Simulation summary

Ag2GaBSe4 [I-4], (101) surface by r2SCAN+rVV10 (remark: from the mean of two faces 0.4 eV apart) → semilocal electron affinity 4.21 eV, semilocal ionisation energy 5.58 eV